{"compound": "hcp Ag", "space_group": "P63/mmc", "system": "(0001) surface, 7.0 Å film", "expt.": "Ag (Fm-3m): mean surface energy = 1.14 J/m² (crystal-vapour)", "method": "GGA-PBEsol", "surface energy [J/m2]": 1.03}